First-principles data

GeSi2N4 (Cc), -2.4% uniaxial strain along [010] by DFT-r2SCAN => theoretical Eg (direct) 3.957 eV
ordered PbS0.5Se0.5, sheet, +2% uniaxial strain in its plane, at right angles to a shortest lattice vector, other dimensions held by HSE06@PBE => theoretical Eg (direct) 1.959 eV
BaH2 (P42/mnm) by TPSS => theoretical Eg (direct) 2.439 eV
W2MoS5Se, sheet by r2SCAN+rVV10 => theoretical Eg (direct) 1.799 eV
Sb2Se2Te (R-3m) by HSE06@PBE => theoretical Eg (direct) 0.505 eV
GaN (P63/mmc) by DFT (LDA) => theoretical Eg (direct) 1.745 eV; vs lab value: GaN (2H, P63mc): band gap = 3.39 eV (direct)
LuTlPI (R3m), -3.6% biaxial strain in the (0001) plane, other dimensions held by HSE06@PBE => theoretical Eg (direct) 3.051 eV
RbLiCd2Cl6 (P4/mmm), at 3 GPa by BLYP => theoretical Eg (direct) 2.824 eV
zinc-blende ZnS by GW (G₀W₀@PBEsol) => theoretical Eg (direct) 3.326 eV; vs lab value: band gap = 3.54 eV (sphalerite, 298 K)
rock-salt SrS (Fm-3m) by HSE06@PBE => theoretical Eg (direct) 4.062 eV; vs lab value: smallest direct gap = 4.83 eV (NaCl type, single crystal, 2 K, direct gap at X point)
ordered W0.25Mo0.75S2 (Pmm2), +2.4% biaxial strain in the (001) plane, other dimensions held by GFN1-xTB (tight binding) (remark: doubtful: it relaxed to a cell whose proportions differ from the given one's by over 8%) => theoretical Eg (direct) 1.068 eV
Au5HCl4 (I4/mmm) by DFT (LDA) (remark: doubtful: it relaxed to a cell whose proportions differ from the given one's by over 8%) => theoretical Eg (direct) 0.103 eV
Mg2ScTaO6 (P4/mmm) by DFT-PBEsol => theoretical Eg (direct) 1.720 eV
ScSbTe3, sheet by DFT-PBEsol (remark: doubtful: the k-points may have missed a band edge, or a crossing of bands) => theoretical Eg (direct) 1.057 eV
Cd3HgSeSTe2 (P3m1) by PBE0 => theoretical Eg (direct) 1.140 eV
NaO (P-62m), -1.6% biaxial strain in the (11-20) plane by RPBE+D3 => theoretical Eg (direct) 2.464 eV
InS, sheet by PBEsol+D3(BJ) => theoretical Eg (direct) 1.711 eV
InGaPAs (P3m1) by HSE06@PBE => theoretical Eg (direct) 1.016 eV
wurtzite BeO (P63mc), +0.8% biaxial strain in the (10-10) plane by DFT-HSE06 => theoretical Eg (direct) 9.361 eV; vs lab value: unstrained BeO (P63mc): band gap = 10.6 eV
Pb2ZrSnO6 (Amm2), +2% biaxial strain in the (001) plane, other dimensions held by DFT-PBE => theoretical Eg (direct) 2.243 eV
CuInPI (I212121), +4.5% shear strain between [010] and [001] by DFT-HSE06 (remark: doubtful: the step to a band edge, which was taken from another method's bands, may not hold here) => theoretical Eg (direct) 1.074 eV
Mg3Hg3Se2Te4 (P3m1) by PBE+D3(BJ) (remark: doubtful: the gap is so narrow that the bands may be crossed or inverted) => theoretical Eg (direct) 0.143 eV
ordered Sn0.25Si0.75O2 (C2/m), +1.5% shear strain between [100] and [010] by HSE06@PBE => theoretical Eg (direct) 5.015 eV
CaMg2Bi2 (P-3m1), +3% uniaxial strain along [0001] by HSE06@PBE => theoretical Eg (direct) 1.097 eV